Computed values

We ran r²SCAN + T-matrix and Boltzmann transport on a substitutional La impurity at the Si site (La_Si) in 4H-silicon carbide (4H, Si(k) site, neutral charge state, 1 unpaired electron, defect concentration 1 × 10²⁰ cm⁻³, directionally averaged) (remark: this method missed its lab check; leaves out scattering by the defect's spin or reorientation) and found that its relative reduction in κ_ph (300 K) is 72 % and its extra thermal resistivity at T = 300 K is 5.9 m K/kW. When the 12 non-hydroxyl O atoms (those within 4 Å of the defect) at interstitial H (charge +1; as a hydroxyl; nearest metals Ga at 2.4 Å, Ga at 2.5 Å, In at 2.7 Å, Ga at 2.9 Å and Ga at 3.0 Å) in In-Ga-Zn oxide (amorphous, 2:3:1 metal atomic ratio) is calculated with r2SCAN meta-GGA (remark: not checked against measurements; a learned potential made the glass; without the cell's charged background, about 0.2 eV higher per unit of positive charge), the initial-state contribution to the mean oxygen 1s binding-energy shift from the same atoms in the absence of the defect is 0.15 eV. When the product complex (PC) for the silylation MoCl4(g) + Si2Cl6(g) → Mo(SiCl3)Cl3(g) + SiCl4(g) (spin multiplicity 3) is calculated with ωB97M-V//ωB97X-D3(BJ) (remark: not checked against measurements), the ΔH_298 with respect to the isolated reactants is -39.3 kJ/mol. When InSb (F-43m) with Sn on 6.25% of the In sites (9.0×10²⁰ cm⁻³) (periodic array of neutral dopants, at the undoped r2SCAN+rVV10 lattice, no spin-orbit coupling) is calculated with HSE06 on r²SCAN geometries (remark: not checked against measurements), the Fermi energy measured from the bottom of the conduction band for rigid filling of the undoped host bands with as many electrons is 1.124 eV and the rigid-band density of states at the Fermi level of the undoped host at the same electron concentration is 3.9e+21 per eV per cm³. When C on S's site next to Mo on W's site in 2H-WS2 [P63/mmc] (2H polytype, at the measured lattice, charge 0, Cs symmetry, local vibrational mode: the highest of 5) is calculated with RPBE, the harmonic wavenumber ν̃ is 653 cm-1. We ran TASK on a Ge vacancy near the SiO2/Si0.5Ge0.5(001) interface (Si0.5Ge0.5 strained to Si) (at a depth of 3.3 Å in the Si0.5Ge0.5 from interface 2, with 2 Ge + 2 Si as nearest neighbors) (remark: one site in one model; a nearby site is lower; a lower state of another sort isn't counted; includes a wider rearrangement of the stack; its rebonding leaves an atom further out short of a bond; not converged with the cell's size; the same calculation in HSE06 missed its lab check) and found that its effective U for charge state -1 is 1.40 eV. We ran r2SCAN meta-GGA on a Zn atom (bonded to 4 O; 3.85 Å from the defect) at an O vacancy holding two H (charge +2; as one H on metal and a hydroxyl; the missing O was bonded to 3 Ga; nearest metals Ga at 1.9 Å, Ga at 2.0 Å, Ga at 2.1 Å, Zn at 3.0 Å and Ga at 3.1 Å) in amorphous Ga-Zn-O with Ga:Zn = 5:1 (remark: not checked against measurements; a learned potential made the glass; without the cell's charged background, about 0.2 eV higher per unit of positive charge; with the core hole its sign may differ) and found that its Zn 1s binding energy shift in the initial-state approximation, relative to the Zn mean in the pristine film is -0.20 eV and its defect-induced initial-state shift in the Zn 1s binding energy of the same atom is -0.11 eV. We ran transition-state theory with Eckart tunneling on ωB97M-V//ωB97X-D3(BJ) on the gas-phase protolysis MnCp2 + CH3C(O)OH → Mn(CH3C(O)O)Cp + CpH (remark: this method missed its lab check on rates; a ground state's spin is unsure) and found that its log10 of the reaction efficiency k/k_coll at 100 °C in the high-pressure limit is -5.3, its log10 of the reaction efficiency k/k_coll at 200 °C in the high-pressure limit is -5.3, its log10 of the reaction efficiency k/k_coll at 300 °C in the high-pressure limit is -5.2 and its log10 of the reaction efficiency k/k_coll at 400 °C in the high-pressure limit is -5.2. We ran r2SCAN meta-GGA on the Sc-vacancy pair (Sc_Al–V_N) in aluminum nitride (AlN) (charge +3, atom: N with 3 Al at 1.88 to 1.89 Å and 1 Sc at 2.00 Å, 2.0 Å from the defect) and found that its net Bader charge on N in the ground state is -2.19 e and its Bader charge difference Δq of N (defective minus pristine crystal) is 0.21 e. We ran rev-vdW-DF2 on r²SCAN+rVV10 geometries on one Kr atom in amorphous HfAl2O5 (at one cell's lowest site, centred 0.64 Å from the nearest atom of the undisturbed glass, closest contact Kr to Al 2.62 Å) (remark: not checked against measurements; a learned potential made the glass; bonds of the glass change) and found that its gas insertion energy E_ins (w.r.t. the free gas, negative for binding) is 1.94 eV. When nitrogen trapped by the molybdenum vacancy in trimolybdenum silicide (Mo3Si) [Pm-3n, cubic] (N neighboring 1 Si and 3 Mo, vacancy creation included, reference states: N2(g) for added N, elemental molybdenum for removed Mo) is calculated with r²SCAN+rVV10 on rescaled r²SCAN geometries (remark: not checked against measurements), the solution energy without ZPE correction is 2.78 eV and the energy of solution corrected for zero-point vibrations using r2SCAN frequencies is 2.78 eV. When (Li, P) co-doped layered hexagonal GaN with 12.5% Li and 12.5% P on the cation sites, layers held flat (zero stress, one Ga36Li6P6N48 special quasirandom structure (SQS)) is calculated with r²SCAN+rVV10 (remark: the same calculation in HSE06 missed its lab check), the calculated energy gap (counting any defect levels) is 0.85 eV. We ran HSE06 hybrid DFT on the Mg-O pair (Mg_C–O_C) in carbon (C) [Fd-3m, cubic] (charge 0, spin 1, about Cs symmetry, nucleus: C with 4 C at 1.53 to 1.55 Å, 2.32 Å from the atom with the most spin, mean of 2 alike) (remark: the ground state is unsure) and found that its smallest-magnitude principal component of the carbon-13 HFC tensor is 19.0 MHz, its middle principal component of the carbon-13 HFC tensor (ordered by magnitude) is 19.1 MHz, its ¹³C hyperfine principal value A_zz (largest in magnitude) is 26.9 MHz and its core-polarization correction to the ¹³C Fermi-contact hyperfine coupling is -2.21 MHz. When an In atom (bonded to 6 O; 3.66 Å from the defect) at interstitial H (charge +1; as a hydroxyl; nearest metals In at 2.4 Å, In at 2.4 Å, In at 2.7 Å, Ga at 2.7 Å and Ga at 2.9 Å) in amorphous In-Ga-O with In:Ga = 2:1 is calculated with LAK on r²SCAN geometries (remark: such values missed their lab check, which had only other elements; a learned potential made the glass), the ¹¹⁵In nuclear quadrupole coupling constant (C_Q) is 152 MHz. We ran r2SCAN meta-GGA on a substitutional Ti impurity at the Ta site (Ti_Ta) in B-tantalum pentoxide and found that its no. of unpaired electrons for defect charge +1 is 0.0. We ran r²SCAN+rVV10 on the band of the rock of CH3 bonded to N (mixed with the antisymmetric deformation of CH3 bonded to N; the highest in wavenumber of 3 such; 4 modes per cell) at the reacting site after the step Hf(NMe2)4 → Hf(NMe2)3* + NMe2* on p(2×2)-O on Ru(0001) at a quarter monolayer in hcp hollows (simulation cell of 1.0 nm²) (remark: the product may have lower forms) and found that its band composition (share of the assigned motion) is 73 %.